Simulation summary

reaction Ta(N(CH3)2)4(NH)* → Ta(HN(CH3)2)(N(CH3)2)3N* on N-terminated ε-TaN(10-11) | harmonic transition-state theory on RPBE//rev-vdW-DF2 | 200 °C forward rate constant, log10(k/s⁻¹): 8.4 | 300 °C forward rate constant, log10(k/s⁻¹): 9.2 | 400 °C forward rate constant, log10(k/s⁻¹): 9.8 | decadic logarithm of the backward rate coefficient in s⁻¹ at 300 °C: 8.2